Computed values

Formula, Symmetry, Case, Functional, Remark, Result
orthorhombic InZr₅, Cmmm, -, r2SCAN+D3(BJ), doubtful: it includes the strain energy of another functional's geometry, formation energy from the elements -0.19 eV atom⁻¹
monoclinic Sn₄AgCo₂, C2/m, -, r2SCAN, -, c 9.390 Å; calculated density 8.491 g/cm³; average nearest-neighbor distance 2.618 Å; mean separation ⟨d⟩ between silver and its 8 closest neighbors 2.866 Å
tetragonal Ga₂AgSe₄, I4̄, "Cd incorporated on the Ga sublattice (Cd_Ga) (site 2 of 2), sublattice concentration 1/10", HSE06, doubtful: it relaxed to a cell whose proportions differ from the given one's by over 8%, density of states within about 0.4 eV of the Fermi energy 0.400 states/eV per atom
Rb2AgPS4, P-1, "neutral Rb vacancy (7-fold site), 32-atom cell, from the pure elements", r2SCAN, -, E_f 3.63 eV
tetragonal Ni₂NbTiSi₄, P4mm, "As incorporated on the Si sublattice (As_Si) (site 2 of 3), sublattice concentration 1/16", PBEsol, -, density of states within about 0.4 eV of the Fermi energy 0.624 states/eV per atom; spin polarisation of the electronic states near the Fermi level -1.01 %; maximum local spin moment 0.077 Bohr magnetons
(101̄0) NiAs-type NbS surface, -, 14.1-Å-thick slab, PBEsol, -, work function 4.27 eV
cubic TcCa₂LiH₆, Fm3̄m, "Fe incorporated on the Tc sublattice (Fe_Tc), sublattice concentration 1/4", LDA, -, net spin magnetic moment per cell 1 Bohr magnetons; maximum local spin moment 0.685 Bohr magnetons
CdZrF6, Fm-3m, "(001) surface, 4.2 Å film", PBEsol, -, ionization energy 9.12 eV
monoclinic Ni₃Pt₄W₂, C2/m, -, WC, -, density of states within about 0.2 eV of the Fermi energy 0.469 states/eV per atom
monoclinic Ga₃InP₃Sb, Pm, -, MACE-MPA-0+D3(BJ) (machine-learned potential), -, formation energy from the elements -0.21 eV atom⁻¹
LiNbO3-type ZnGeO3, R3c, "Rh substituting for Ge, 12.5% Rh", DD-PBE0, doubtful, theoretical largest energy gap near the Fermi level 2.244 eV
monoclinic InPt₈Ca₃, Cm, "Na incorporated on the Ca sublattice (Na_Ca) (next to 4 Ca and 12 Pt), sublattice concentration 1/9", PET-OMat-S (machine-learned potential), -, substitution energy 1.45 eV
rhombohedral BiPd₂Sr, R3̄m, "P incorporated on the Bi sublattice (P_Bi), sublattice concentration 1/8", rev-vdW-DF2, doubtful, density of states within about 0.4 eV of the Fermi energy 0.477 states/eV per atom
HfIn2, P4/mmm, "neutral C interstitial, 24-atom cell", r2SCAN, -, density of states within about 0.4 eV of the Fermi energy 0.560 states/eV per atom
In3GaP2Sb2, P1, "Sn substituting for Sb (site 2 of 2), 1 in 8", HSE06, doubtful: it includes the strain energy of another functional's geometry, substitution energy 0.97 eV
H₂Cd₂O₃, -, "neutral H vacancy (V_H) in a sheet, simulation box of 28 atoms", HSE06, doubtful, electron affinity χ 3.81 eV
(010) monoclinic ordered Sn₀.₇₅Ge₀.₂₅Se surface, P2/c, 16.6-Å-thick slab, PBEsol, -, electron affinity χ 4.12 eV
rhombohedral CdS, R3m, "neutral Cd vacancy (V_Cd) (site 2 of 3), in the sulfur-rich limit, using a cell of 24 atoms", r2SCAN+D3(BJ), -, E_f 2.92 eV
rhombohedral Al₄CuTi₂, R3m, -, HSE06, -, theoretical VBM–CBM gap 0.00 eV
rhombohedral Mo₃Zr₃N₄, R32, "Ti incorporated on the Zr sublattice (Ti_Zr), sublattice concentration 1/12", HSE06, -, substitution energy -0.06 eV
Nb2Rh3Zn, P4/mmm, "(110) surface, 6.1 Å film", LDA, -, density of states within about 0.2 eV of the Fermi energy 0.852 states/eV per atom
cubic CuRa₂PoO₆, Fm3̄m, "Se incorporated on the Po sublattice (Se_Po), sublattice concentration 1/4", r2SCAN, doubtful, substitution energy 0.75 eV
(100) triclinic Cu₈BaP₄ surface, P1̄, 5.0-Å-thick slab, LDA, -, density of states within about 0.2 eV of the Fermi energy 0.559 states/eV per atom
tetragonal Ru₉WTa₂, P4/mmm, -, optB86b-vdW, -, density of states within about 0.4 eV of the Fermi energy 1.063 states/eV per atom